Calculations on the complex formed by H at an interstitial site and an Al-for-Hf substitution (H(i)–Al(Hf)) in monoclinic hafnium oxide (P21/c) (charge +1, spin 1/2, about C1 symmetry, nucleus: O with 3 Hf at 2.05 to 2.15 Å, 2.61 Å from the atom with the most spin) with DD-PBE0 on HSE06 geometries (remark: a lower, rearranged state exists; the sign means little, as η is near 1) yield a nuclear quadrupole coupling constant of ¹⁷O of -0.82 MHz.